| Compound | Space group | Case | Theory | Result | measured |
|---|---|---|---|---|---|
| orthorhombic SrCu₂GeSe₄ | Ama2, orthorhombic | - | r2SCAN | low-frequency dielectric constant 12 | - |
| orthorhombic Ca₂GeO₄ | Imma, orthorhombic | - | HSE06 | calculated E_g 4.9 eV | - |
| Ag3CuCl4 | Pmn21 | (210) surface | r2SCAN+rVV10 | γ_surf 0.2 J m-2 | - |
| tetragonal ZnIn₂GeP₄ | I4̄2m, tetragonal | - | r2SCAN+rVV10 | shear elastic modulus 41 GPa; Young's modulus E 105 GPa | - |
| monoclinic intermetallic LaMg₃Ir | P2₁/m, monoclinic | - | r2SCAN | width of the photon-energy interval showing hyperbolic behaviour 0.00 eV; chroma C* 3; CIELAB lightness 82; redness (a*) -1; CIE 1976 colour parameter b* 3; lowest principal plasma energy 2.75 eV | - |
| orthorhombic TmCoSi₂ (thulium cobalt silicide) | Cmcm, orthorhombic | - | r2SCAN | K_0 139 GPa | - |
| B1 LuN | - | - | r2SCAN | volumetric mass density 11.81 g cm⁻³; formation energy with respect to competing phases -730 meV/atom; crystal binding energy relative to isolated atoms 6.63 eV atom⁻¹ | density 11.6 g/cm³ (cubic, 298 K) |
| monoclinic InGa₂Te₃ (indium gallium telluride) | C2/m, monoclinic | - | r2SCAN with spin-orbit coupling | signed inversion gap at the r2SCAN level (positive if normal, negative if inverted) 1.29 eV | - |
| monoclinic intermetallic FeCo₆ | C2/m, monoclinic | - | r2SCAN+DMFT at 600 K with a fixed double counting, paramagnetic, from the conductivity under 0.5 eV | DMFT plasma energy from the partial conductivity sum rule with a cutoff of 0.5 eV 5.83 eV | - |
| rhombohedral Sr₃Sc(BO₃)₃ | R3̄, rhombohedral | - | r2SCAN | K_0 88 GPa | - |
| tetragonal intermetallic Li₂CoIn₈ | P4/mmm, tetragonal | - | r2SCAN | magnetization M 0.0 Bohr magnetons per atom | - |
| Ag2In2GeS6 | Cc | - | r2SCAN | optical dielectric constant calculated with r2SCAN 6.18 | - |